Compound  Symmetry  System  Method  Energy difference ΔE with respect to the unstrained lattice [meV/atom]  Axial stress under uniaxial loading (tensile positive) [GPa]
Ti3Pt4  I4/mmm  -0.8% uniaxial strain parallel to [100]  PET-MAD-S 1.6 (machine-learned potential)  0.114  -0.267